Task: estimate the HSE06@PBE result for an ultrathin sheet of 3R-MoSSe (1-layer slab) (remark: doubtful).
Answer: electron affinity 3.15 eV

Q: What does HSE03 give for an ultrathin sheet of Sc2Ge2S5 [P-3m1] (2-layer-thick film)?
A: The electron affinity is 4.87 eV.

Task: estimate the rVV10 result for an ultrathin sheet of MoSeTe [R3m] (1-layer slab) (remark: doubtful).
Answer: electron affinity 4.23 eV

Task: estimate the PBE result for the (110) surface of galena (PbS) [Fm-3m] (10.6 Å film).
Answer: electron affinity 4.26 eV
In the lab, PbS (Fm-3m) shows an electron affinity of 4.6 eV (300 K).

Q: What does r²SCAN give for the (010) surface of titanium dioxide (TiO2) [Pnma] (film 7.5 angstroms in thickness)?
A: The electron affinity is 4.36 eV.
In the lab, TiO2 (phase not stated) shows an electron affinity of 3.9 eV.

Q: What does HSE06@PBE give for the (11-20) surface of Ga2PAs [P3m1] (film 7.9 angstroms in thickness)?
A: The electron affinity is 3.55 eV.

Task: estimate the PW91 result for the (0001) surface of beta-silicon nitride (film 5.9 angstroms in thickness).
Answer: electron affinity 3.98 eV
In the lab, Si3N4 (amorphous) shows an electron affinity of 2 eV.

Q: What does HSE06 give for the (110) surface of LiBiI4 [Imma] (film 9.4 angstroms in thickness)?
A: The electron affinity is 4.27 eV.

Q: What does PBE give for the (101) surface of TlSe-type thallium indium ditelluride (film 8.1 angstroms in thickness)?
A: The electron affinity is 3.87 eV.

Task: estimate the r²SCAN result for the (001) surface of CaI2 [Pnnm] (11.4 Å film).
Answer: electron affinity 2.25 eV

Q: What does SCAN give for the (11-20) surface of GaAl2PAs2 [P3m1] (film 5.9 angstroms in thickness)?
A: The electron affinity is 5.08 eV.

Task: estimate the rVV10 result for a film with its surfaces parallel to the (110) planes of lithium zinc nitride (LiZnN) (thickness: approx. 10 Å).
Answer: electron affinity 3.53 eV